Computed values

compound & space group & theory & lattice constant a [Å] & lattice constant c [Å] & density [g/cm³] & mean distance to the nearest neighbour [Å] \\
\hline
In3Al3PSb5 & P3m1 & LDA & 4.369 & 21.50 & 4.974 & 2.648 \\